According to PBEsol on HSE06 geometries, Zn on Si's site in diamond cubic Si in Fd-3m (charge 0, spin 1, about C3v symmetry, nucleus: Si with 4 Si at 2.36 to 2.37 Å, 5.94 Å from the atom with the most spin, mean of 6 alike) (remark: the ground state is unsure; sensitive to the k-mesh; the isotropic part lacks core polarization) has an isotropic ²⁹Si hyperfine parameter A_iso of -4.88 MHz and a ²⁹Si anisotropic hyperfine parameter b (with A∥ = a + 2b) of -1.93 MHz.